DFT results

formula	space group	system	theory	remark	¹¹⁹Sn isotropic hyperfine parameter [MHz]	anisotropic part (A∥ − a)/2 of the ¹¹⁹Sn hyperfine interaction [MHz]
rutile SnO$_{2}$	-	complex of Sn-site Al and O-site F, charge +1, spin 1/2, about Cs symmetry, nucleus: Sn with 6 O at 2.03 to 2.24 Å, 2.24 Å from the atom with the most spin	r2SCAN on HSE06 geometries	the isotropic part lacks core polarization	104	5.51
diamond cubic Si	Fd-3m	Pt on Si's site next to Sn on Si's site, charge -1, spin 1/2, about C1 symmetry, nucleus: Sn with 3 Si at 2.55 to 2.56 Å and 1 Pt at 2.56 Å, part of the defect, 2.56 Å from the atom with the most spin	r2SCAN on HSE06 geometries	sensitive to the k-mesh; the isotropic part lacks core polarization	106	-1.85